AuCdLa (space group P6̄2m), element: Au
functional: r2SCAN, initial state alone
mean initial-state estimate of the Au 4f7/2 binding energy: 84.77 eV
range of the initial-state estimates of Au 4f7/2 over the sites: 0.31 eV